PBEsol predicts that Al$_7$PAs$_5$Sb (R3m) has a bulk modulus K of 70 GPa.
HSE06 gives LaAgMg$_4$In (P4/mmm) a bulk modulus K of 45 GPa.
PBEsol gives Ti3Cu2Al (P4/mmm) a bulk modulus K of 134 GPa.
PBEsol predicts that GaAl$_2$B$_2$N$_5$ (R3m) has a bulk modulus K of 236 GPa.
SevenNet-l3i5 (machine-learned potential) gives W$_4$Nb$_3$Mo (Cm) a bulk modulus K of 244 GPa.
PBEsol predicts that TiCr5Se6 (P-31m) (remark: doubtful) has a bulk modulus K of 68 GPa.
HSE06 gives Ti$_3$MoWAl (I4/mmm) a bulk modulus K of 162 GPa.
SevenNet-l3i5+D3(BJ) (machine-learned potential) gives Li$_3$Au$_3$H$_4$F$_2$ (Cm) a bulk modulus K of 38 GPa.
PBEsol gives Hf$_2$SiGeO$_8$ (C222) a bulk modulus K of 195 GPa.
PET-OMAD-S+D3(BJ) (machine-learned potential) predicts that InGaAlP$_3$ (Cm) has a bulk modulus K of 80 GPa.
PBEsol gives CdBe$_2$S$_2$Se (Imm2) a bulk modulus K of 77 GPa.
PBEsol gives Sc$_2$SbS (P$\bar{6}$m2) a bulk modulus K of 82 GPa.